Q: What does vdW-DF2 give for FePtAuCu (space group I-4m2)?
A: The mean atomic volume is 16.0 Å³ per atom.